Computed values

When Ba5TeSe4 [Immm] is calculated with r2SCAN+rVV10, the gap slope with pressure is -47.5 meV/GPa, the calculated gap slope with log volume is 1.83 eV, the calculated least direct gap slope with log volume is 2.22 eV and the hydrostatic bulk modulus is 38.5 GPa.

When CaCd2O3 [P-3m1, no. 164] is calculated with r2SCAN shifted to the HSE06 gap, the calculated onset above band gap is 0.84 eV, the onset of direct absorption at 10 per μm is 3.40 eV, the direct absorption at 589 nm is 0.00 per μm and the efficiency of an ideal solar cell 0.5 μm thick by direct absorption is 4.6 %.

We ran DFT (r2SCAN) on Ca2ZnP [Amm2, no. 38] and found that its absorption of a small sphere in water (400 to 700 nm) is 14 μm²/μm³ and its absorption of a small sphere in water (700 to 1350 nm) is 8.9 μm²/μm³.

We ran r2SCAN+rVV10 shifted to the HSE06 gap on Rb2BaPb2S4 [C2/m, no. 12] and found that its refractive index at 589 nm (at 56° from c) is 2.50, its refractive index at 589 nm (at 27° from a) is 2.67 and its refractive index at 589 nm (along b) is 2.84.

When SrThN2 [R-3m, no. 166] is calculated with r2SCAN shifted to the HSE06 gap + spin-orbit coupling, the refractive index at long wavelengths is 2.51, the electronic permittivity is 6.32, the refractive index at 589 nm is 2.82, the birefringence at long wavelengths is 0.153, the birefringence at 589 nm is 0.181 and the onset of direct absorption at 1 per μm is 1.69 eV.

When PdCu6Au12 [R-3, no. 148] is calculated with DFT (r2SCAN), the electrons per atom (filled shells, Pd 4d) is 9.5, the band centre from the Fermi level (filled shells, Pd 4d) is -2.33 eV, the electrons per atom (filled shells, Cu 3d) is 9.8, the band centre from the Fermi level (filled shells, Cu 3d) is -2.41 eV, the electrons per atom (filled shells, Au 5d) is 9.7 and the band centre from the Fermi level (filled shells, Au 5d) is -4.60 eV.

We ran DFT (r2SCAN) on Ru-99 Moessbauer spectrometry of Cs3RuOF5 [I4mm, no. 107] and found that its isomer shift against Ru metal (Ru) is -0.44 mm/s, its quadrupole coupling (Ru) is 0.50 mm/s, its field gradient Vzz (Ru) is 6.41 ×10²¹ V/m² and its field gradient's asymmetry (Ru) is 0.00.

When LiRhSnO4 [Imma, no. 74] is calculated with DFT (r2SCAN), the elastic constant (C44) is 71.4 GPa, the elastic constant (C55) is 66.0 GPa and the elastic constant (C66) is 50.0 GPa.